Calculated properties

With HSE06, we obtain for Mg2InN (R-3m) (remark: doubtful) a near-Fermi-level density of states (DOS, window half-width ≈ 0.4 eV) of 0.182 states/eV per atom.